{"formula": "K2NiO2", "case": "(110) film, about 11 Å thick, with Co for the outermost Ni", "xc": "HSE", "calculated band gap [eV]": 3.43}
{"formula": "Cu2MgBa", "sg": "P63/mmc, no. 194", "xc": "HSE12", "calculated band gap [eV]": 0.00}
{"formula": "Nb3Rh7", "sg": "C2/m", "case": "(100) surface, 13.7 Å film", "xc": "r2SCAN+D3(BJ)-ATM", "calculated band gap [eV]": 0.00}
{"formula": "B1 neptunium monosulfide", "xc": "HISS", "calculated band gap [eV]": 0.00}